YPdNiIn (space group F-43m)
functional: PBEsol
E_f: -0.59 eV per atom

PbTe2 (space group No. 58)
functional: PET-OMat-S (machine-learned potential)
E_f: -0.21 eV per atom